r2SCAN+rVV10 with HSE06 band edges predicts that a film of TiCoSb(100) [F4̄3m] on Ga₂O₃(100) [C2/m] has a barrier height for holes going from TiCoSb to Ga₂O₃ of 2.91 eV and a barrier height for electrons going from Ga₂O₃ to TiCoSb of 0.147 eV. r²SCAN predicts that Os on top of AlP(001) has an interface energy E_int of 1.87 J/m^2. r2SCAN+rVV10 with HSE06 band edges predicts that a ZrIr₃(100) [Pm3̄m] contact on InN(101̄0) [P6₃mc] (remark: this method failed a lab check: a barrier's change between two metals on one substrate) has an n-type Schottky barrier height of -0.669 eV and a p-type Schottky barrier height of 1.35 eV. r2SCAN+rVV10 predicts that SnTe(110) [Fm3̄m] with a ZrGe₂(010) [Cmcm] overlayer (remark: this method failed a lab check: work of separation) has an interfacial work of separation of 1.32 J/m^2. r²SCAN gives amorphous Al0.8Ti0.2O1.6 on 4H-SiC (remark: a learned potential made the glass) a density of the dielectric of 3.04 g cm⁻³ and a high-frequency dielectric constant of the insulator of 3.06. r2SCAN+rVV10 predicts that LaRh₂(100) [Fd3̄m] with a Cu(100) [Fm3̄m] overlayer has an interfacial work of separation of 2.79 J/m^2, a smallest cross-interface atomic separation of 2.43 angstrom and a ΔΦ (Cu relative to LaRh₂) of 0.605 eV. r2SCAN with HSE06 band edges gives Mo3Ir on amorphous HfSiO4 (remark: a learned potential made the glass; doubtful) a p-type Schottky barrier height of 4.48 eV. r2SCAN+rVV10 with HSE06 band edges gives a Mo₂GaC(0001) [P6₃/mmc] contact on WS₂(0001) [P6₃/mmc] (remark: this method failed a lab check: a barrier's change between two metals on one substrate) an n-type Schottky barrier height of 0.401 eV and a p-type Schottky barrier height of 1.10 eV. r2SCAN+rVV10 predicts that P4/nmm BaZrN2(001) on Immm Na2PtO2(010) has an interfacial work of separation of 0.694 J/m^2, a smallest cross-interface atomic separation of 2.72 angstrom and an interface dipole potential of -0.499 eV. HSE06 with r2SCAN's spin-orbit shift predicts that 1L-HfSe₂/1L-MoS₂ has a theoretical band gap E_g of MoS₂ of 2.07 eV and a theoretical band gap E_g of HfSe₂ of 1.13 eV. r2SCAN+rVV10 with HSE06 band edges gives a Pt(110) [Fm3̄m] contact on AgIn₅Se₈(001) [P4̄2m] (remark: this method failed a lab check: a barrier's change between two metals on one substrate) an n-type Schottky barrier height of 0.831 eV and a p-type Schottky barrier height of 0.350 eV. r2SCAN+rVV10 gives Ba₅Sb₄(100) [Cmce] with an Al(100) [Fm3̄m] overlayer a smallest cross-interface atomic separation of 2.92 angstrom and an interface dipole potential of 0.440 eV. r2SCAN+rVV10 with HSE06 band edges gives a LaRh₂(100) [Fd3̄m] contact on Li₂O(111) [Fm3̄m], lattice match 2 (remark: this method failed a lab check: a barrier's change between two metals on one substrate) an n-type Schottky barrier height of 3.07 eV and a p-type Schottky barrier height of 3.60 eV. r2SCAN+rVV10 gives MnF₂(101) [P4₂/mnm] with an As₂SO₆(001) [P2₁2₁2] overlayer an interfacial work of separation of 0.442 J/m^2, a smallest cross-interface atomic separation of 2.24 angstrom and an interface dipole potential of -0.506 eV. r2SCAN+rVV10 with HSE06 band edges gives 1L-PtSe₂/1L-HfNBr (remark: this method failed a lab check: barrier for holes) a barrier height for holes going from HfNBr to PtSe₂ of -1.17 eV. r2SCAN+rVV10 gives P4/mmm NbRu(101) on R3c BiAlO3(11-20) a smallest cross-interface atomic separation of 2.03 angstrom and an interface dipole potential of -0.292 eV. r2SCAN+rVV10 with HSE06 band edges predicts that Cmcm DyCl3(021) on P63/mmc WSe2(0001) (remark: 4f levels left out) has a barrier height for holes going from DyCl₃ to WSe₂ of -3.41 eV and a barrier height for electrons going from WSe₂ to DyCl₃ of -0.0416 eV. r2SCAN+rVV10 gives F-43m LiAlSi(100) on I4/mmm Sr2TiO4(001) an interfacial work of separation of 1.49 J/m^2, a smallest cross-interface atomic separation of 1.77 angstrom and an interface dipole potential of 2.14 eV. r2SCAN+rVV10 gives CuSbS₂(001) [Pnma] with a Pd(111) [Fm3̄m] overlayer a smallest cross-interface atomic separation of 2.40 angstrom and an interface dipole potential of 1.15 eV. r2SCAN+rVV10 gives Fm-3m Ca(110) on Pbcn AlTaO4(010) a smallest cross-interface atomic separation of 2.16 angstrom and an interface dipole potential of -0.413 eV. r2SCAN+rVV10 predicts that P63/mmc Re(0001) on Pm-3m LaB6(111) has an interfacial work of separation of 3.14 J/m^2, a smallest cross-interface atomic separation of 2.04 angstrom and a ΔΦ (Re relative to LaB₆) of 1.02 eV. r2SCAN+rVV10 predicts that CuAlS₂(101) [I4̄2d] with a SiGe(110) [F4̄3m] overlayer has an interfacial work of separation of 1.27 J/m^2, a smallest cross-interface atomic separation of 2.23 angstrom and an interface dipole potential of 0.103 eV. r2SCAN+rVV10 gives Sb₂Te₃(0001) [R3̄m] with a W(110) [Im3̄m] overlayer (remark: this method failed a lab check: work of separation) an interfacial work of separation of 2.12 J/m^2. r2SCAN+rVV10 predicts that WC(112̄0) [P6̄m2] with a Pd₂Si(112̄1) [P6̄2m] overlayer has an interfacial work of separation of 3.51 J/m^2, a smallest cross-interface atomic separation of 1.88 angstrom and a ΔΦ (Pd₂Si relative to WC) of 0.239 eV.